DFT results

CaCdSn2As4 (space group I-4), (112)-oriented surface by r2SCAN+rVV10 => surface energy 0.6 J/m²